First-principles data

MS-PBEl run on tetragonal lithium hexafluorostannate (No. 136), (001) surface plane, thickness t = 13.8 Å finished: VBM depth below vacuum = 8.8 eV
r²SCAN run on tetragonal AlAuTa2 (No. 123), (110) surface plane, thickness t = 4.0 Å finished: surface formation energy = 2.0 J m-2
GGA-PBEsol run on KAgC2 (P4/mmm), neutral K interstitial, 32-atom cell, from the pure elements finished: ΔEf = -0.1 eV
r²SCAN run on triclinic ordered Cs2Tl2Te2Se0.5S0.5 (No. 2) (remark: doubtful: the cell and its end members may not have kept one structure) finished: mixing energy relative to Cs2Tl2Te2S and Cs2Tl2Te2Se in the C2/m structure = 0.946 meV/atom
rev-vdW-DF2 run on cubic Ni4RhTa (No. 216) finished: electronic DOS in a window of about ±0.4 eV centered on the Fermi energy = 1.169 states/eV per atom
r²SCAN run on monoclinic AlC3MoNb2 (No. 8) finished: lattice constant a = 5.389 Å, unit-cell edge length b = 3.111 Å, c-axis length = 9.918 Å, density = 7.002 g/cm^3, nearest-neighbor distance averaged over all atoms = 2.125 Å, mean Nb–neighbor distance (3 nearest neighbors) = 2.189 Å
HSE run on hexagonal AlAsC2Mn4 (No. 187), (11-20) surface plane, thickness t = 5.8 Å finished: calculated band gap = 0.0 eV
GGA-PBEsol run on trigonal platinum ditelluride (No. 164), substitutional hafnium impurity at the platinum site (Hf(Pt)), on 1 of 9 sublattice sites finished: electronic DOS in a window of about ±0.4 eV centered on the Fermi energy = 0.385 states/eV per atom